Computed values

LDA predicts that the (010) surface of CrSb2 (space group Pnnm) (10.1 Å film) (remark: doubtful: it includes the strain energy of another functional's geometry) has a surface energy of 1.2 J/m2.